Simulation summary

monoclinic HfO2 in P21/c, Au on Hf's site by DD-RSH-CAM -> highest stable charge 1 e, lowest stable charge -3 e
α-cristobalite SiO₂(101) with 4.9 Q³ silanols/nm², surface O atom (bonded to Si, and to Hf of the adsorbate; 0.3 Å below the adsorbate-free surface's top heavy atom) beside the adsorbed product of the step O-Hf(NEt2)3* + NH3 → O-Hf(NH2)(NEt2)2* + HNEt2 (earlier: Hf(NEt2)4 binds at O-H and loses NEt2 as HNEt2), adsorbate coverage of 0.61 per nm² by r2SCAN+rVV10 (remark: the product may have lower forms) -> bond length O-Si 1.59 Å, bond length O-Hf (to the adsorbate) 1.98 Å
a-InGaZnO₄ model prepared by cooling at 3 K/ps, O atom (bonded to 2 In, 1 Ga and 1 Zn at 1.90 to 2.31 Å), defect-free quenched configuration #5 by r2SCAN with semicore states (remark: such values missed their lab check; a learned potential made the glass; the sign means little, as η is near 1) -> quadrupole coupling C_Q of ¹⁷O 3.04 MHz
gaseous SnH2(iPr), name: dihydrido(isopropyl)tin by ωB97X-D3(BJ) -> zero-point energy 2.885 eV
otherwise H-passivated Si(110) surface, reaction NH3(g) → NH2* + H* (dissociative adsorption) at two bonded surface atoms (bare Si and bare Si), 1.25 nm² surface cell by HSE06-D3(BJ)//r2SCAN+rVV10 with a CCSD(T) cluster correction (remark: r2SCAN+rVV10 missed its lab check on barriers) -> activation barrier (from the adsorbed state) 1.22 eV, transition-state energy (relative to the separated reactants) -0.30 eV, reverse barrier 2.17 eV
MoOBr(ads) → MoBr(ads) + O(ads) on the Mo(111) surface by RPBE//rev-vdW-DF2 -> activation barrier from the adsorbed reactant 0.72 eV
clean Ru(0001) surface, bis(ethylcyclopentadienyl)ruthenium adsorbed on a full inhibitor layer of N,N-dimethylaniline (bound by PhNMe2 → C8H10N* + ½ H2; 1.9 per nm²), 1.57 nm² periodic slab, gas held at 10 Pa by transition-state theory on r2SCAN+rVV10 (remark: not checked against measurements; with estimated vibrations) -> log10 of the equilibrium fractional coverage by the intact molecule, ignoring reactions (250 °C) -6.6